Calculated properties

DFT-HSE06 predicts that CaAg₃Si₂ in P6/mmm (remark: doubtful: it includes the strain energy of another functional's geometry) has an energy of formation of 0.03 eV per atom.
optB88-vdW predicts that La₂Al₃C in Imm2 (remark: doubtful: it includes the strain energy of another functional's geometry) has an energy of formation of -0.25 eV per atom.
optB86b-vdW predicts that BaAuGaSn2 in I4mm has an energy of formation of -0.61 eV per atom.
DFT-r2SCAN gives HgGa₄Sb₄S in R3m an energy of formation of -0.26 eV per atom.
DFT-r2SCAN gives magnesium germanium diarsenide in Pna2₁ an energy of formation of -0.36 eV per atom.
PET-OMat-S (machine-learned potential) predicts that Pt5Pd in P4/mmm has an energy of formation of -0.02 eV per atom.
PET-OMAD-S (machine-learned potential) predicts that LiRhPdZn in F-43m has an energy of formation of -0.36 eV per atom.
AM05+SOC predicts that YAuInGa₄ in P4/mmm (remark: doubtful: it includes the strain energy of another functional's geometry) has an energy of formation of -0.37 eV per atom.
SevenNet-l3i5 (machine-learned potential) predicts that Hf₂Zr₂O in P3̄m1 has an energy of formation of -0.97 eV per atom.
DFT-HSE06 gives Pd₂CoAu in P4/mmm an energy of formation of -0.23 eV per atom.
OFR2 gives Hf₂Zr₂CN₃ in P3̄m1 an energy of formation of -1.70 eV per atom.
DFT-HSE06 gives GaAl₆N₃As₄ in C2/m an energy of formation of -0.44 eV per atom.
DFT-HSE06 gives InGa₃PAs₃ in Pmm2 an energy of formation of -0.43 eV per atom.
optB86b-vdW gives C₂H₃AgClN in P2₁/m (remark: doubtful: it includes the strain energy of another functional's geometry) an energy of formation of -0.06 eV per atom.
DFT (LDA) gives Sc₂InAuO₆ in P1̄ (remark: doubtful: it includes the strain energy of another functional's geometry) an energy of formation of -2.52 eV per atom.
DFT-PBEsol gives BaAg₂S₂ in P3̄m1 an energy of formation of -0.91 eV per atom.
MS1 predicts that InAlTe2 in Cm (remark: doubtful: it includes the strain energy of another functional's geometry) has an energy of formation of -0.36 eV per atom.
DFT-PBEsol gives ScPbO2Cl in I4mm an energy of formation of -2.22 eV per atom.
LAK predicts that Rb₂Na₂HgAs₂ in R3̄m has an energy of formation of -0.42 eV per atom.
optB86b-vdW predicts that Na₂AcLuSe₄ in P2/m has an energy of formation of -1.69 eV per atom.
DFT-r2SCAN predicts that CaSnSSe in Pmm2 has an energy of formation of -1.38 eV per atom.
DFT-HSE06 gives WTa₂Ru₅ in Fmm2 an energy of formation of -0.21 eV per atom.
DFT-HSE06 predicts that AgSbSn₂ in P4/mmm has an energy of formation of 0.19 eV per atom.
DFT-HSE06 gives YZrSb₂ in R3̄m an energy of formation of -1.05 eV per atom.
r2SCAN-L predicts that Pt₄Al₃Sn₅ in P4̄3m has an energy of formation of -0.56 eV per atom.
TM predicts that Na₂YLiI₅Br in P1 (remark: doubtful: it includes the strain energy of another functional's geometry) has an energy of formation of -1.60 eV per atom.
DFT-PBEsol gives Mg₆AuZn in I4/mmm an energy of formation of -0.17 eV per atom.
DFT-HSE06 predicts that In₂Ga₃As₄P in Cm has an energy of formation of -0.41 eV per atom.
GAM gives RuTi₂ in I4/mmm an energy of formation of -0.45 eV per atom.
DFT-HSE06 predicts that LaPd₂Ga₃ in P6/mmm has an energy of formation of -0.92 eV per atom.
PET-OMat-S (machine-learned potential) predicts that Ti₄NiAu in P4/mmm has an energy of formation of -0.34 eV per atom.
DFT-PBEsol predicts that Cd₃HgZn₃Se₇ in R3m has an energy of formation of -0.53 eV per atom.